P-62m NaO(10-10) on F-43m LiZnN(110); r2SCAN+rVV10; work of separation 1.34 J/m²; shortest distance across 1.86 Å; interface dipole -1.16 eV
R-3m GeSb2Te4(0001) on R-3 MgTiO3(0001); r2SCAN+rVV10; work of separation 0.37 J/m²; shortest distance across 3.08 Å; interface dipole -0.22 eV
orthorhombic Bi2Al4O9 (001) deposited on tetragonal PbTiO3 (100); r2SCAN+rVV10; work of separation 0.95 J/m²; shortest distance across 1.97 Å; interface dipole -0.31 eV
Cu (001)/Zr-ended orthorhombic perovskite-type CaZrO3 (010) interface; r2SCAN+rVV10 (remark: this method failed a lab check: a work of adhesion's change between two substrates); work of separation 1.33 J/m²; work of adhesion (at most twice the metal's surface energy) 1.33 J/m²; contact angle 110 degrees
monoclinic As2Te3 (201) deposited on tetragonal NaMgAs (001); r2SCAN+rVV10; work of separation 0.30 J/m²; shortest distance across 2.99 Å; interface dipole 1.35 eV
4H SiC (11-20) deposited on tetragonal Cu2ZnGeS4 (001); r2SCAN+rVV10; work of separation 1.21 J/m²; shortest distance across 1.92 Å; interface dipole 1.21 eV
orthorhombic NiSi (001) deposited on orthorhombic BiVO4 (010); r2SCAN+rVV10 (remark: this method failed a lab check: work of separation); work of separation 1.64 J/m²
monoclinic ZrS3 (001) deposited on cubic RbCaF3 (110); r2SCAN+rVV10; work of separation 0.30 J/m²; shortest distance across 3.04 Å; interface dipole -0.34 eV
rhombohedral PtCoO2 (01-12) deposited on orthorhombic CoAsS (120); r2SCAN+rVV10 (remark: this method failed a lab check: work of separation); work of separation 1.29 J/m²
tetragonal Ba2ZnN2 (110) deposited on orthorhombic Zn2SnO4 (001) [spinel (100)]; r2SCAN+rVV10; work of separation 2.02 J/m²; shortest distance across 1.99 Å
Fdd2 Au2O3(100) on P-3m1 HfSe2(0001); r2SCAN+rVV10; work of separation 0.44 J/m²; shortest distance across 2.50 Å; interface dipole 1.13 eV
cubic Cs2TeBr6 (111) deposited on orthorhombic SnS (100); r2SCAN+rVV10; work of separation 0.25 J/m²; shortest distance across 3.49 Å; interface dipole -0.18 eV
cubic TiPtSn (110) deposited on monoclinic TiS3 (001); r2SCAN+rVV10; work of separation 1.16 J/m²; shortest distance across 2.45 Å; interface dipole -0.77 eV
cubic HfN (100) deposited on cubic AuZn (100); r2SCAN+rVV10; work of separation 2.43 J/m²; shortest distance across 2.85 Å; contact potential -2.74 eV
F-43m HoNiSb(100) on Cmcm InBr(010); r2SCAN+rVV10; work of separation 1.10 J/m²; shortest distance across 2.56 Å; interface dipole -0.41 eV
cubic ZrN (100) deposited on trigonal PtSe2 (0001); r2SCAN+rVV10; work of separation 1.39 J/m²; shortest distance across 2.77 Å; contact potential -2.75 eV
R-3m PtCoO2(01-12) on Fd-3m LiGa(110); r2SCAN+rVV10; work of separation 2.50 J/m²; shortest distance across 1.80 Å; contact potential 0.94 eV
Fd-3m CoAl2O4(110) on R-3m Ba3V2O8(01-12); r2SCAN+rVV10; work of separation 1.68 J/m²; shortest distance across 1.88 Å; interface dipole 2.50 eV
cubic Si (110) deposited on cubic Ca3BiN (110); r2SCAN+rVV10; work of separation 1.17 J/m²; shortest distance across 2.79 Å; interface dipole 2.96 eV
tetragonal Ni3P (100) deposited on monoclinic Li3TaO4 (001); r2SCAN+rVV10 (remark: this method failed a lab check: work of separation); work of separation 1.30 J/m²
Mg (0001)/rhombohedral MoB2-type MoB2 (10−14) interface; r2SCAN+rVV10; work of separation 2.51 J/m²; work of adhesion (at most twice the metal's surface energy) 1.33 J/m²; contact angle 0 degrees; spacing 1.93 Å
cubic TbAs (100) deposited on monoclinic Y2SiO5 (10-1); r2SCAN+rVV10 (remark: this method failed a lab check: work of separation); work of separation 1.00 J/m²
monoclinic Ni3Sn4 (100) deposited on hexagonal Ru (10-10); r2SCAN+rVV10; work of separation 3.76 J/m²; shortest distance across 2.32 Å; contact potential -0.53 eV
cubic Ar (111) deposited on trigonal SrMg2Sb2 (0001); r2SCAN+rVV10; work of separation 0.15 J/m²; shortest distance across 3.29 Å; interface dipole -0.35 eV